Simulation summary

β1-Cu3Al in Fm-3m, (001) top surface, current in that plane and perpendicular to [110], single crystal with fully diffuse surfaces
functional: r2SCAN + a Boltzmann size-effect model
remark: not checked against measurements; its bulk resistivity comes from a calculation that missed its lab check; the phonons aren't converged; the lattice has imaginary phonons at 295 K in one or more functionals
295 K resistivity of a square nanowire, 5 nm × 5 nm cross-section: 20.2 uOhm cm
295 K resistivity of a square nanowire, 10 nm × 10 nm cross-section: 12.0 uOhm cm
295 K resistivity of a square nanowire, 20 nm × 20 nm cross-section: 7.92 uOhm cm

Al-doped (21-31) twin boundary in hcp Ru, substitutional at Ru site, 3.21 solute atoms/nm²
functional: PBEsol + Landauer transport
remark: the same calculation in r2SCAN missed its lab check on pure metals' clean boundaries; may not be converged
ΔRA relative to the clean boundary: 0.177 fΩ m²
Sharvin-corrected specific resistance: 0.943 fΩ m²
mean reflection coefficient for electrons: 58.7 %
area-normalized Landauer conductance: 0.6223 ×10¹⁵ S/m²

amorphous indium-zinc oxide (1:5 In:Zn), Zn atom (bonded to 4 O; 2.04 Å from the defect) at an O vacancy (charge +2; the missing O was bonded to 4 Zn; nearest metals Zn at 1.9 Å, Zn at 2.0 Å, Zn at 2.1 Å, Zn at 2.5 Å and Zn at 2.9 Å)
functional: HSE06 on r2SCAN geometries
remark: such values missed their lab check; a learned potential made the glass
electric quadrupole interaction constant C_Q(⁶⁷Zn): 50.2 MHz

amorphous In-Ga-Zn-O (In:Ga:Zn = 5:1:6), O atom (bonded to 3 In and 1 Zn; to 2 In and 2 Zn without the defect; 2.06 Å from the defect) at an O vacancy holding one H (charge -1; as H on metal; the missing O was bonded to 1 In, 1 Ga and 1 Zn; nearest metals Ga at 1.6 Å, In at 2.2 Å, Zn at 2.9 Å, In at 3.3 Å and In at 3.5 Å)
functional: HSE06 on r2SCAN geometries
remark: such values missed their lab check; a learned potential made the glass; it may ionize in a larger cell; metals trap two of the electrons, and in HSE06 such forms are almost never as stable as charge +1
¹⁷O C_Q: -1.55 MHz

La-substituted m-phase ZrO2 (P21/c) with a La cation fraction of 6.25% and a compensating O-vacancy fraction of 1.56%, epitaxially strained to the (111) plane of the polar phase at 0% biaxial strain, in its own lowest-energy orientation, single Zr30La2O63 SQS
functional: r2SCAN+rVV10
remark: the monoclinic phase is strongly distorted
effective coordination number (ECN) of La: 6.2
average bond length lav of La: 2.369 Å
effective coordination number (ECN) of Zr: 6.5
average bond length lav of Zr: 2.129 Å
effective coordination number (ECN) of O: 3.3
average bond length lav of O: 2.130 Å

interstitial F in amorphous In-Ga-Zn oxide (In:Ga:Zn = 2:3:1), at a site where it rests at charge -1 as a fluoride ion, with F bonded to In at 2.08 Å, In at 2.14 Å, In at 2.63 Å, Fermi level at the conduction band minimum, against ½F2
functional: HSE
remark: a learned potential made the glass; not checked against measurements; one site in one model
formation energy in charge state -1: -3.09 eV

silicon (100)-(2×1) surface with one NH2 group and one hydrogen atom per dimer and the groups lined up on one side of the row, band of the Si-N stretch of NH2 bonded to Hf and Si (one mode per cell) at the reacting site after the step N-H* + HfCl4 → N-HfCl3* + HCl, cell area 1.2 nm²
functional: rev-vdW-DF2
remark: not checked against measurements; the product may have lower forms
infrared intensity per cell for polarization perpendicular to the surface: 9.1 km/mol

an extra Ni atom in amorphous CaMgSi2O6, charge +1, mean over cells
functional: HSE06 on r2SCAN geometries
remark: not checked against measurements; a learned potential made the glass
diffusion barrier for 10 Å of travel starting at the global-minimum site: 1.33 eV